First-principles data

formula, symmetry, case, method, result
C7H5NS5, P-1, [100] axis strained uniaxially by -1%, rVV10, cell volume per atom 13.7 Å^3/atom
Na2LiWO3Cl3, R3, -, r2SCAN, mass density 3.839 g/cm³; average nearest-neighbour interatomic distance 2.128 angstrom; cell parameter a 5.945 angstrom; c-axis lattice parameter 16.58 angstrom; mean Cl-site bond distance (CN = 7) 2.839 angstrom